First-principles data

## SrYGaO4 (I4mm), at 4 GPa
PBE results
hole mass (harmonic mean over directions): 1.691 m_e